Calculated properties

Task: estimate the r²SCAN result for the (101) surface of TmRuZn [Pnma].
Answer: E_surf 1.54 J/m2

Task: estimate the r²SCAN result for Cu3 La1 Ni2 [#191].
Answer: shear modulus μ 53 GPa and Young's modulus 140 GPa

Task: estimate the HSE06 result for Cs1 Se3 Tb1 Zn1 [#63].
Answer: density 5.29 g/cm³ and decomposition energy ΔEd (compound minus competing phases) -30 meV atom⁻¹
In the lab, it shows a density of 5.493 g/cm³ (orthorhombic, 153 K, X-ray density).

Task: estimate the r²SCAN result for Ti5N2 [C2/c].
Answer: cell volume per atom 13.1 Å^3/atom

Task: estimate the r²SCAN result for Al1 Pt2 [#62].
Answer: compression modulus 225 GPa

Task: estimate the G0W0 from r²SCAN result for Ca4 O5 Sr1 [#12].
Answer: calculated G0W0 band gap 6.27 eV

Q: What does HSE06 with spin-orbit coupling where it matters, over all directions give for Cd2 In2 O5 [#160]?
A: The CBM effective mass is 0.21 m_0.

Task: estimate the r²SCAN+rVV10 result for rhombohedral Sb [R-3m].
Answer: density 6.59 g/cm³, E_coh 2.80 eV atom⁻¹ and density of states at the Fermi level 0.074 per eV per atom
Measurements on it find a density of 6.7 g/cm³ (cast) and a cohesive energy of 62 kcal/mol, or 2.69 eV per atom (0 K).

Task: estimate the r²SCANh result for Li16 Mg1 S32 Tl15 Zn16 [#1] (remark: the magnetic order is undecided).
Answer: magnetization M 0.01 μB/atom

Task: estimate the r²SCAN result for B2 F1 Gd1 O4 [#14].
Answer: compression modulus 169 GPa

Task: estimate the r²SCAN result for C15 NbCo2 [#227].
Answer: compression modulus 211 GPa

Q: What does PBEsol give for B2 Ru5 Ta3 [#127]?
A: The cell volume per atom is 13.1 Å^3/atom.

Task: estimate the r²SCAN result for Ag3 Cl6 Sc1 [#148].
Answer: compression modulus 41 GPa

Q: What does r²SCAN give for Ga1 Ni2 Ti2 [#136]?
A: The magnetization M is 0.00 μB/atom.

Task: estimate the a hydrogen-like model (on r²SCAN+rVV10's band mass) result for an interstitial chlorine atom (Cl_i) in Cd1 Sb2 [#98] (remark: a hydrogen-like estimate).
Answer: donor ionization energy 0.00 eV and min(ET − EV, EC − ET) for the deepest defect level 0.00 eV

Q: What does r²SCAN+rVV10 give for the (012) facet of F4 Se1 [#19] (remark: perhaps lowered by a distortion)?
A: The E_surf is 0.42 J/m2.